Simulation summary

With r2SCAN, we obtain for BaOsSi (P4/nmm, tetragonal) an E_f of -0.45 eV atom⁻¹.
With r²SCAN+rVV10, we obtain for HfSiO4 (I41/amd) a mass density of 7.01 g cm⁻³, a decomposition energy (negative if stable) of -52 meV atom⁻¹ and a cohesive energy of the solid of 7.33 eV atom⁻¹. In experiments on it, the density is 7 g/cm³ (hafnon, zircon type).
With r²SCAN+rVV10, we obtain for α-MoSi2 (I4/mmm) a plasma frequency ωp along a of 2.17 eV, an ωp (E ∥ b) of 2.17 eV, an ωp,c of 2.66 eV and a maximum directional plasma frequency ωp,max of 2.66 eV.
With r²SCAN+rVV10, we obtain for a (150)-oriented V5Cr surface (Cmmm, orthorhombic) a surface energy of 2.92 J m⁻².